Ca3LaY3O9 [R3]
functional: MACE-MPA-0+D3(BJ) (machine-learned potential)
elastic tensor component C44: 24.05 GPa
νH: 0.329
polycrystalline longitudinal elastic wave velocity vl: 5.963 km s⁻¹
polycrystalline transverse sound velocity: 3.008 km s⁻¹
ΘD (elastic): 401.5 K

PtS [R3m]
functional: DFT-HSE06
E_f: -0.1 eV/atom
observed: PtS (cooperite, P42/mmc): formation enthalpy -82.43 kJ/mol (298.15 K)

barium strontium sulfide (Ba2SrS3) [P-3m1, No. 164]
functional: MACE-MPA-0 (machine-learned potential)
mean atomic volume: 32 Å³/atom

cesium potassium molybdenum bromide (Cs2KMoBr6) [Fm-3m, No. 225], on the lattice of Cs2KMoCl6
functional: DFT-r2SCAN
largest local magnetic moment (spin contribution): 2.298 μ_B

Pt-Ag compound Pt2Ag [P-3m1, No. 164]
functional: DFT-HSE06
theoretical VBM–CBM gap: 0.0 eV

scandium indium oxide (ScIn3O6) [R3, No. 146], on the lattice of YIn3O6
functional: DFT-r2SCAN
average distance from each atom to its closest neighbor: 2.147 angstrom
mean distance between the scandium site and the 6 closest atoms: 2.174 angstrom

scandium aluminum nitride (Sc2AlN3) [I4/mmm, No. 139], at 4.5 GPa
functional: PBE0
theoretical direct band gap: 2.144 eV

wurtzite ZnO [P63mc]
functional: DD-r2SCANH
theoretical VBM–CBM gap: 3.3 eV
observed: band gap 3.37 eV (300 K)

Ba-Zn-Ga compound BaZnGa3 [I4mm, No. 107]
functional: PET-OMat-S (machine-learned potential)
E_f: -0.4 eV/atom

Al2As2BP [P3m1, No. 156]
functional: DFT-PBEsol
average electron effective mass: 0.16 m₀

tantalum aluminum gallium boride (Ta2AlGaB2) [Pm, No. 6]
functional: DFT-r2SCAN
average DOS within approximately ±0.4 eV of the Fermi level: 0.330 states/eV per atom
frequency of the highest optical mode at Γ in the computed cell: 824.6 cm⁻¹
mixing energy relative to TaAlB and TaGaB in the Cmcm structure: -4.468 meV/atom

InGa3P3Sb [R3m], on the lattice of InAl3P3Sb
functional: PET-OMAD-S (machine-learned potential)
lowest zone-center optical phonon frequency (negative if imaginary): 42.12 cm⁻¹